Computed values

Calculations on the etch step (*NH)SiF2(CH3) + H2O(g) → *NH2 + SiF2(CH3)(OH)(g) (H2O breaking the last Si-N back bond) on OH-terminated SiO2(101) (α-cristobalite, single silanols, 4.9 OH nm⁻²) (cell area 1.63 nm²) with HSE06-D3(BJ)//r2SCAN+rVV10 yield a calculated band gap of the thin slab before the reaction step, including surface states of 6.91 eV, an E_HOMO − E_vac of the slab before reaction of -8.00 eV, an E_LUMO (slab, before reaction, vs. vacuum) of -1.09 eV, a calculated transition-state bandgap of the thin slab with surface states of 7.34 eV, a calculated HOMO–LUMO gap of the thin slab after the step (including surface states, any gaseous product removed) of 6.97 eV and a top of the slab's occupied states relative to vacuum at the end of the step, with any evolved gas removed of -8.25 eV.

With HSE06-D3(BJ)//r2SCAN+rVV10, we obtain for the reaction O-H* + O-B(OH)2* → (O)2B(OH)* + H2O (condensation; following O-H* + BCl3 → O-BCl2* + HCl and then O-BCl2* + H2O → O-BCl(OH)* + HCl and then O-BCl(OH)* + H2O → O-B(OH)2* + HCl; the grafted B is bonded to one O of the surface) on hydroxylated α-Al2O3(0001), with 15.3 bridging OH per nm² (1.37 nm² cell) a calculated thin-slab band gap including surface states before the reaction of 5.80 eV, an E_HOMO − E_vac of the slab before the reaction step of -6.55 eV, a pre-reaction slab LUMO (vs. vacuum) of -0.75 eV, a calculated transition-state bandgap of the thin slab with surface states included of 5.98 eV, a calculated HOMO–LUMO gap of the thin slab after reaction (including surface states, any gaseous by-product removed) of 5.97 eV and a top of the slab's occupied states referenced to vacuum after the step once any gaseous product has left of -6.79 eV.